ωB97X-D3(BJ) run on first-order saddle point of the gas-phase silylation reaction Mo(N(CH₃)₂)4 + SiH₂Cl₂ -> Mo(N(CH₃)₂)3(SiHCl₂) + HN(CH₃)₂, 2-step reaction in the singlet state, step 1 finished: imaginary frequency magnitude = 691 cm-1, total Hirshfeld charge of the reactant 1 fragment = 0.39 e
B3LYP-D4/C-PCM run on first transition state in the aqueous cleavage of the In-O bond of In(OH)2(H2O)-OGa(OH)2(H2O) (a cluster model of an oxide of In, Ga, Zn or Sn, such as IGZO or ITO) by H3PO4, 3 further explicit waters, etchant at 1 mol/L, a path on which the metal first binds the new group; at this point: In-O forms finished: imaginary frequency magnitude = 73 cm-1, forming In–O bond distance = 2.575 Å
ωB97X-D3(BJ) run on the transition state of the gas-phase abstraction Zn(CH3)2 + NH2 → Zn(CH2)(CH3) + NH3, doublet path finished: imaginary frequency magnitude = 1740 cm-1, total Hirshfeld charge of the reactant 1 fragment = 0.08 e, N_α − N_β on the first reactant fragment = 0.47
ωB97X-D3(BJ) run on transition state of the gas-phase reaction MoCp2 + cyclo[NHSiH2NHSiH2] → MoH(cyclo[NSiH2NHSiH2])Cp2, singlet path; second reactant: a molecular model of a silazane ring of two Si; surface modeled: silicon nitride finished: imaginary frequency magnitude = 1189 cm-1, d(Mo–Si) of the additional bond between the reactants = 3.10 Å, Mayer bond order (MBO) of the additional Mo–Si bond linking the reactants = 0.15, total Hirshfeld charge of the reactant 1 fragment = 0.24 e
ωB97X-D3(BJ) run on transition state of the gas-phase ligand exchange RhCl3 + Si(CH3)3(N(CH3)2) → Rh(N(CH3)2)Cl2 + SiCl(CH3)3, on the singlet potential energy surface finished: imaginary frequency magnitude = 74 cm-1, d(Rh–C) of the additional bond between the reactants = 2.33 Å, Mayer bond order (MBO) of the additional Rh–C bond linking the reactants = 0.19, d(Rh–H) of the additional bond between the reactants = 1.91 Å, Mayer bond order (MBO) of the additional Rh–H bond linking the reactants = 0.22, total Hirshfeld charge of the reactant 1 fragment = -0.27 e
ωB97X-D3(BJ) run on transition state of the gas-phase protolysis AlH(CH3CH(CH3)O)(CH3) + H2 → AlH2(CH3CH(CH3)O) + CH4, on the singlet potential energy surface finished: imaginary frequency magnitude = 1453 cm-1, d(Al–H) of the additional bond between the reactants = 1.66 Å, Mayer bond order (MBO) of the additional Al–H bond linking the reactants = 0.31, total Hirshfeld charge of the reactant 1 fragment = 0.02 e
ωB97X-D3(BJ) run on transition state of the gas-phase ligand exchange Sn(N(CH3)2)4 + BH3 → SnH(N(CH3)2)3 + BH2N(CH3)2, on the singlet potential energy surface finished: imaginary frequency magnitude = 194 cm-1, d(Sn–B) of the additional bond between the reactants = 2.72 Å, Mayer bond order (MBO) of the additional Sn–B bond linking the reactants = 0.21, total Hirshfeld charge of the reactant 1 fragment = 0.14 e
ωB97X-D3(BJ) run on transition state of the gas-phase protolysis Rh(MeCp)(chd) + HCOOH → Rh(HCOO)(chd) + MeCpH, singlet path; MeCpH: 1-methylcyclopentadiene, chd: 1,3-cyclohexadiene finished: imaginary frequency magnitude = 1526 cm-1, total Hirshfeld charge of the reactant 1 fragment = 0.14 e
ωB97X-D3(BJ) run on transition state of the gas-phase protolysis Ru(CH2CHCH2)2(cod) + HI → Ru(CH2CHCH2)(cod)I + CH3CHCH2, singlet path, step 1 of 2; cod: 1,5-cyclooctadiene finished: imaginary frequency magnitude = 1170 cm-1, total Hirshfeld charge of the reactant 1 fragment = 0.30 e
ωB97X-D3(BJ) run on Ti(OH)₃F + H₂O → Ti(OH)₄ + HF TS (protolysis, gas phase), on the singlet potential energy surface finished: imaginary frequency magnitude = 443 cm-1, total Hirshfeld charge of the reactant 1 fragment = -0.05 e
ωB97X-D3(BJ) run on transition state of the gas-phase protolysis Ir(acac)(cod) + H2O2 → Ir(OOH)(cod) + Hacac, singlet path; Hacac: acetylacetone (enol), acac: acetylacetonate, cod: 1,5-cyclooctadiene finished: imaginary frequency magnitude = 69 cm-1, total Hirshfeld charge of the reactant 1 fragment = -0.10 e
B3LYP-D4/C-PCM run on transition state no. 3 in the aqueous reaction of the fluorine anion F⁻ that cleaves the Y-O bond of YF₂(H₂O)-OY(OH)₂(H₂O), an Y₂O₃ cluster model, 3 further explicit waters, etchant at 1 mol/L, a path on which the metal first binds the new group; at this point: Y-O breaks finished: imaginary frequency magnitude = 73 cm-1
ωB97X-D3(BJ) run on transition state of the gas-phase abstraction MoO2(acac)2 + OH → MoO2(CH3C(O)CHC(CH2)O)(acac) + H2O, doublet path; acac: acetylacetonate finished: imaginary frequency magnitude = 1262 cm-1, total Hirshfeld charge of the reactant 1 fragment = 0.11 e, N_α − N_β on the first reactant fragment = 0.36
ωB97X-D3(BJ) run on transition state for the oxidative addition reaction Mo(CO)₅ + HBr → MoHBr(CO)₅ in the gas phase, 2-step reaction in the singlet state, step 2 finished: imaginary frequency magnitude = 639 cm-1, total Hirshfeld charge of the reactant 1 fragment = 0.14 e
ωB97X-D3(BJ) run on transition state for the oxidative addition reaction RhCl₃ + PH₃ → RhH(PH₂)Cl₃ in the gas phase, on the singlet potential energy surface (remark: spin-contaminated) finished: imaginary frequency magnitude = 270 cm-1, total Hirshfeld charge of the reactant 1 fragment = -0.23 e, unsigned net spin population on reactant 1's atoms = 0.08
ωB97X-D3(BJ) run on activated complex in the gas-phase protolytic reaction Ti(CH₃)Cl₃ + CH₃CH(CH₃)OH → Ti(CH₃CH(CH₃)O)(CH₃)Cl₂ + HCl, on the singlet potential energy surface finished: imaginary frequency magnitude = 651 cm-1, total Hirshfeld charge of the reactant 1 fragment = -0.10 e
ωB97X-D3(BJ) run on the transition state of the gas-phase ligand exchange HfH2(CH3O)2 + SiH4 → HfH3(CH3O) + SiH3OCH3, singlet path finished: imaginary frequency magnitude = 257 cm-1, d(Hf–Si) of the additional bond between the reactants = 3.10 Å, Mayer bond order (MBO) of the additional Hf–Si bond linking the reactants = 0.18, total Hirshfeld charge of the reactant 1 fragment = 0.10 e
ωB97X-D3(BJ) run on the transition state of the gas-phase ligand exchange Ni(Me-amd)2 + SiH2Cl2 → Ni(Me-amd)Cl + SiH2ClN(C(CH3)(NCH3))(CH3), triplet path, step 2 of 2; Me-amd: N,N'-dimethylacetamidinate finished: imaginary frequency magnitude = 100 cm-1, total Hirshfeld charge of the reactant 1 fragment = 0.26 e, N_α − N_β on the first reactant fragment = 1.95
ωB97X-D3(BJ) run on the transition state of the gas-phase oxidative addition Ir(acac)(cod) + CH3OH → IrH(CH3O)(acac)(cod), singlet path; acac: acetylacetonate, cod: 1,5-cyclooctadiene finished: imaginary frequency magnitude = 1271 cm-1, total Hirshfeld charge of the reactant 1 fragment = 0.14 e
ωB97X-D3(BJ) run on transition state of the gas-phase silylation MoO2(acac)2 + SiHCl3 → MoO2(SiCl3)(acac) + Hacac, singlet path; Hacac: acetylacetone (enol), acac: acetylacetonate finished: imaginary frequency magnitude = 1461 cm-1, d(Mo–H) of the additional bond between the reactants = 2.16 Å, Mayer bond order (MBO) of the additional Mo–H bond linking the reactants = 0.19, total Hirshfeld charge of the reactant 1 fragment = 0.11 e
ωB97X-D3(BJ) run on the transition state of the gas-phase ligand exchange SiCl3CH2CH3 + Zn(C2H5)2 → SiCl2(CH2CH3)2 + Zn(C2H5)Cl, singlet path finished: imaginary frequency magnitude = 156 cm-1, d(Si–Zn) of the additional bond between the reactants = 2.69 Å, Mayer bond order (MBO) of the additional Si–Zn bond linking the reactants = 0.12, d(Cl–Zn) of the additional bond between the reactants = 2.59 Å, Mayer bond order (MBO) of the additional Cl–Zn bond linking the reactants = 0.27, total Hirshfeld charge of the reactant 1 fragment = -0.11 e
ωB97X-D3(BJ) run on transition state for gas-phase ligand exchange between HfH₂F₂ and SiH₄ to give HfH₃F and SiH₃F, on the singlet potential energy surface finished: imaginary frequency magnitude = 200 cm-1, d(Hf–Si) of the additional bond between the reactants = 2.79 Å, Mayer bond order (MBO) of the additional Hf–Si bond linking the reactants = 0.29, total Hirshfeld charge of the reactant 1 fragment = -0.06 e
B3LYP-D4/C-PCM run on TS1 (MoO₂(OH)-OMoO₂OH + H₂SO₄, Mo–O cleavage, MoO₃ cluster model, aq.), 3 further explicit waters, etchant at 1 mol/L, its parts already together, a path on which the metal first binds the new group; at this point: Mo-O forms finished: imaginary frequency magnitude = 52 cm-1
ωB97X-D3(BJ) run on transition state of the gas-phase ligand exchange Co(acac)2 + AlH(CH3)2 → CoH(acac) + Al(acac)(CH3)2, quartet path, step 1 of 2; acac: acetylacetonate finished: imaginary frequency magnitude = 61 cm-1, total Hirshfeld charge of the reactant 1 fragment = 0.26 e, N_α − N_β on the first reactant fragment = 2.98
ωB97X-D3(BJ) run on TS of the silylation IrCl(CO)₃(g) + SiHCl₃(g) → Ir(SiCl₃)(CO)₃(g) + HCl(g), 2-step reaction in the singlet state, step 2 finished: imaginary frequency magnitude = 590 cm-1, d(Ir–H) of the additional bond between the reactants = 1.84 Å, Mayer bond order (MBO) of the additional Ir–H bond linking the reactants = 0.29, total Hirshfeld charge of the reactant 1 fragment = 0.06 e
ωB97X-D3(BJ) run on the transition state of the gas-phase protolysis AlF3 + HBr → AlBrF2 + HF, singlet path finished: imaginary frequency magnitude = 690 cm-1, total Hirshfeld charge of the reactant 1 fragment = -0.15 e
ωB97X-D3(BJ) run on transition state of the gas-phase reaction Ru(cyclo[CHCHCHCHN])(EtCp) + Si(OH)3(Si(OH)3) → Ru(cyclo[CHCHCHCHN])(Si(OH)3) + Si(OH)3(cyclo[C(CH2CH3)CHCHCHCH]), singlet path, step 1 of 2; second reactant: a molecular model of an oxygen vacancy, which is an Si-Si bond; surface modeled: silica finished: imaginary frequency magnitude = 188 cm-1, d(Ru–Si) of the additional bond between the reactants = 2.94 Å, Mayer bond order (MBO) of the additional Ru–Si bond linking the reactants = 0.25, total Hirshfeld charge of the reactant 1 fragment = 0.21 e
ωB97X-D3(BJ) run on TaCl₄I + HI → TaCl₃I₂ + HCl TS (protolysis, gas phase), on the singlet potential energy surface finished: imaginary frequency magnitude = 601 cm-1, total Hirshfeld charge of the reactant 1 fragment = -0.06 e
ωB97X-D3(BJ) run on transition state of the gas-phase protolysis Rh(Me-amd)(CO)2 + PH3 → Rh(PH2)(CO)2 + HMe-amd, singlet path; HMe-amd: N,N'-dimethylacetamidine, Me-amd: N,N'-dimethylacetamidinate finished: imaginary frequency magnitude = 832 cm-1, total Hirshfeld charge of the reactant 1 fragment = -0.10 e
ωB97X-D3(BJ) run on transition state for gas-phase ligand exchange between Ti(CH₃)₂I₂ and Al(CH₃)₃ to give Ti(CH₃)₃I and Al(CH₃)₂I, on the singlet potential energy surface finished: imaginary frequency magnitude = 495 cm-1, total Hirshfeld charge of the reactant 1 fragment = -0.03 e
ωB97X-D3(BJ) run on SiH₂IOCH₃ + CH₃OH → SiH₂(OCH₃)₂ + HI TS (protolysis, gas phase), on the singlet potential energy surface finished: imaginary frequency magnitude = 107 cm-1, total Hirshfeld charge of the reactant 1 fragment = -0.28 e
ωB97X-D3(BJ) run on first-order saddle point of the gas-phase silylation reaction Ta(N(CH₃)₂)5 + SiH₂Cl₂ -> Ta(N(CH₃)₂)4(SiHCl₂) + HN(CH₃)₂, 2-step reaction in the singlet state, step 2 finished: imaginary frequency magnitude = 88 cm-1, d(Ta–Cl) of the additional bond between the reactants = 2.84 Å, Mayer bond order (MBO) of the additional Ta–Cl bond linking the reactants = 0.41, total Hirshfeld charge of the reactant 1 fragment = 0.30 e